Zr4WC5 in R-3m, neutral W-on-Zr antisite (site 1 of 2), 30-atom cell / r²SCAN / DOS near E_F (about ±0.4 eV): 0.234 states/eV per atom
InBi in P4/nmm / PBE / DOS near E_F (about ±0.4 eV): 0.358 states/eV per atom